Simulation summary

Crystal; Case; Functional; Remark; Result
ZnO:Si (P6_3mc, N_Si = 8.8×10²⁰ cm⁻³, substitutional on 2.08% of the Zn sublattice); without spin-orbit coupling, periodic arrangement of neutral dopant atoms, undoped bulk r2SCAN cell dimensions; TASK on r2SCAN geometries; the same calculation in HSE06 missed its lab check; "theoretical energy gap change of the dopant-free host with an equal number of excess electrons in a homogeneous neutralizing background -0.093 eV; optical gap widening in a charged cell of the undoped host with as many extra electrons and a uniform positive background 1.509 eV; m*_e,opt of the undoped host at matched carrier density with jellium compensation 0.503 m₀; unscreened plasma frequency of the undoped host with the same number of electrons in a jellium background 2.20 eV"
GaAs (space group F-43m) doped with 3.4×10²⁰ cm⁻³ Ge occupying 1.56% of the Ga sublattice; without spin-orbit coupling, periodic arrangement of neutral dopant atoms, undoped bulk r2SCAN cell dimensions; LAK on r2SCAN geometries; the same calculation in HSE06 missed its lab check; theoretical energy gap change of the dopant-free host with an equal number of excess electrons in a homogeneous neutralizing background -0.004 eV
2H-WSe2 (P63/mmc) with a substitutional Nb_W density of 3.2×10²⁰ cm⁻³ (2% of the W sublattice); bulk layered compound, periodic impurities in the neutral charge state, lattice vectors from r2SCAN+rVV10 before doping, SOC off; TASK on r2SCAN+rVV10 geometries; the same calculation in HSE06 missed its lab check; theoretical shift in band-gap energy when the undoped host is given as many holes, balanced by a uniform negative background charge 0.002 eV
F-43m phase of InAs with S-for-As substitution at 6.25% of the As positions (doping level 1.1×10²¹ cm⁻³); periodically repeated neutral impurity, at the pure host's r2SCAN+rVV10 lattice constants, SOC not included; r²SCAN; the same calculation in HSE06 missed its lab check; theoretical energy gap change of the dopant-free host with an equal number of excess electrons in a homogeneous neutralizing background -0.015 eV
Si-doped GaN (P63mc, 2.78% of Ga sites substituted, 1.2×10²¹ cm⁻³); without spin-orbit coupling, periodic arrangement of neutral dopant atoms, undoped bulk r2SCAN cell dimensions; TASK on r2SCAN geometries; the same calculation in HSE06 missed its lab check; "theoretical energy gap change of the dopant-free host with an equal number of excess electrons in a homogeneous neutralizing background -0.045 eV; optical gap widening in a charged cell of the undoped host with as many extra electrons and a uniform positive background 1.480 eV; m*_e,opt of the undoped host at matched carrier density with jellium compensation 0.444 m₀; unscreened plasma frequency of the undoped host with the same number of electrons in a jellium background 1.95 eV"
β-Ga2O3 (C2/m) with 2.78% I occupancy of the O sublattice (N_I = 1.6×10²¹ cm⁻³); periodic array of neutral dopants, site beside 3 Ga (1 of them tetrahedral), at the undoped r2SCAN lattice, no spin-orbit coupling; TASK on r2SCAN geometries; "the same calculation in HSE06 missed its lab check; forms that distort the whole host were lower"; "theoretical energy gap change of the dopant-free host with an equal number of excess electrons in a homogeneous neutralizing background -0.056 eV; optical gap widening in a charged cell of the undoped host with as many extra electrons and a uniform positive background 1.247 eV; m*_e,opt of the undoped host at matched carrier density with jellium compensation 0.490 m₀; unscreened plasma frequency of the undoped host with the same number of electrons in a jellium background 2.11 eV"
InP (space group F-43m) doped with 6.1×10²⁰ cm⁻³ Se occupying 3.12% of the P sublattice; periodically repeated neutral impurity, at the pure host's r2SCAN+rVV10 lattice constants, SOC not included; LAK on r2SCAN geometries; the same calculation in HSE06 missed its lab check; theoretical energy gap change of the dopant-free host with an equal number of excess electrons in a homogeneous neutralizing background -0.005 eV
F-43m phase of GaAs with Sn-for-Ga substitution at 6.25% of the Ga positions (doping level 1.4×10²¹ cm⁻³); without spin-orbit coupling, periodic arrangement of neutral dopant atoms, undoped bulk r2SCAN cell dimensions; TASK on r2SCAN geometries; the same calculation in HSE06 missed its lab check; theoretical energy gap change of the dopant-free host with an equal number of excess electrons in a homogeneous neutralizing background -0.020 eV
heavily As-doped 4H-SiC (P6_3mc) with 2.78% substitution on the Si sublattice (1.3×10²¹ cm⁻³); uncharged dopants in a regular array, each on a quasi-cubic site next to 4 carbon atoms, r2SCAN lattice as before doping, 3m symmetry at the dopant, SOC ignored; TASK on r2SCAN geometries; "the same calculation in HSE06 missed its lab check; another form is close in energy, and other methods may prefer it"; "theoretical energy gap change of the dopant-free host with an equal number of excess electrons in a homogeneous neutralizing background -0.035 eV; m*_e,opt of the undoped host at matched carrier density with jellium compensation 0.427 m₀; unscreened plasma frequency of the undoped host with the same number of electrons in a jellium background 2.08 eV"
3C-SiC (space group F-43m) doped with 1.8×10²¹ cm⁻³ As occupying 3.7% of the Si sites; without spin-orbit coupling, periodic arrangement of neutral dopant atoms, undoped bulk r2SCAN cell dimensions; LAK on r2SCAN geometries; the same calculation in HSE06 missed its lab check; "theoretical energy gap change of the dopant-free host with an equal number of excess electrons in a homogeneous neutralizing background -0.060 eV; m*_e,opt of the undoped host at matched carrier density with jellium compensation 0.385 m₀; unscreened plasma frequency of the undoped host with the same number of electrons in a jellium background 2.53 eV"
SiGe (space group F-43m) doped with 2.2×10²⁰ cm⁻³ Sb occupying 0.926% of the Ge sublattice; ordered-alloy model without spin-orbit coupling, periodic arrangement of neutral dopant atoms, undoped bulk r2SCAN cell dimensions; TASK on r2SCAN geometries; the same calculation in HSE06 missed its lab check; "theoretical energy gap change of the dopant-free host with an equal number of excess electrons in a homogeneous neutralizing background -0.008 eV; m*_e,opt of the undoped host at matched carrier density with jellium compensation 0.306 m₀; unscreened plasma frequency of the undoped host with the same number of electrons in a jellium background 0.989 eV"
β-Ga2O3 (C2/m) with Zr on 1.67% of the Ga sites (6.3×10²⁰ cm⁻³); periodic array of neutral dopants, site beside 6 O, at the undoped r2SCAN lattice, no spin-orbit coupling; r²SCAN; the same calculation in HSE06 missed its lab check; "theoretical energy gap change of the dopant-free host with an equal number of excess electrons in a homogeneous neutralizing background -0.008 eV; optical gap widening in a charged cell of the undoped host with as many extra electrons and a uniform positive background 0.840 eV; m*_e,opt of the undoped host at matched carrier density with jellium compensation 0.389 m₀; unscreened plasma frequency of the undoped host with the same number of electrons in a jellium background 1.50 eV"
β-Ga2O3 (C2/m) with 8.33% Sn occupancy of the Ga sublattice (N_Sn = 3.2×10²¹ cm⁻³); neutral impurity under periodic boundary conditions, site surrounded by 6 O, site-symmetry group m (C_s), cell held at the undoped r2SCAN lattice, without spin-orbit coupling; LAK on r2SCAN geometries; the same calculation in HSE06 missed its lab check; "theoretical energy gap change of the dopant-free host with an equal number of excess electrons in a homogeneous neutralizing background -0.023 eV; optical gap widening in a charged cell of the undoped host with as many extra electrons and a uniform positive background 1.880 eV; m*_e,opt of the undoped host at matched carrier density with jellium compensation 0.585 m₀; unscreened plasma frequency of the undoped host with the same number of electrons in a jellium background 2.73 eV"
Si3Ge (P-4m2) at a substitutional Ga doping level of 1.5×10²¹/cm³ (4.17% of Si positions); ordered alloy, periodic array of neutral dopants, site beside 2 Si and 2 Ge, at the undoped r2SCAN lattice, site symmetry mm2, no spin-orbit coupling; r²SCAN; "the same calculation in HSE06 missed its lab check; another form is close in energy, and other methods may prefer it"; "theoretical shift in band-gap energy when the undoped host is given as many holes, balanced by a uniform negative background charge 0.032 eV; m*_h,opt of the undoped host at matched carrier density with jellium compensation 0.376 m₀; unscreened plasma energy of the pristine host with as many holes and a uniform compensating background charge 2.35 eV"
rhombohedral (R3m) InGaZnO4 in which 6.25% of the Zn is replaced by Zr ([Zr] = 7.7×10²⁰ cm⁻³); crystalline, separate Ga and Zn layers, periodic dopants (q = 0), undoped r2SCAN cell, w/o SOC; TASK on r2SCAN geometries; the same calculation in HSE06 missed its lab check; "theoretical energy gap change of the dopant-free host with an equal number of excess electrons in a homogeneous neutralizing background -0.039 eV; optical gap widening in a charged cell of the undoped host with as many extra electrons and a uniform positive background 1.337 eV; m*_e,opt of the undoped host at matched carrier density with jellium compensation 0.503 m₀; unscreened plasma frequency of the undoped host with the same number of electrons in a jellium background 2.05 eV"
Ge (Fd-3m) with As on 3.12% of the Ge sites (1.4×10²¹ cm⁻³); periodic array of neutral dopants, at the undoped r2SCAN lattice, no spin-orbit coupling, conduction band edge taken at L; r²SCAN; "the same calculation in HSE06 missed its lab check; the band edge that is followed isn't the host's outermost in this method"; theoretical energy gap change of the dopant-free host with an equal number of excess electrons in a homogeneous neutralizing background -0.012 eV